First-principles data

With r2SCAN, we obtain for PtRh2Y (#166) a mean Bader charge (Y) of 1.78 e, a mean Bader charge (Rh) of -0.49 e and a mean Bader charge (Pt) of -0.80 e. Calculations on CaAlSn (Pnma) with r2SCAN yield a mean Bader charge (Ca) of 1.33 e, a mean Bader charge (Al) of 0.40 e and a mean Bader charge (Sn) of -1.73 e.